{"formula": "TaAsSe", "sg": "Pbcm", "xc": "DFT (PBEsol)", "lowest optical phonon at the zone centre (negative if imaginary) [cm⁻¹]": 67.52}
{"formula": "Al2CS", "sg": "P-4m2", "xc": "PET-OMat-S (machine-learned potential)", "volume [Å³/atom]": 15.5}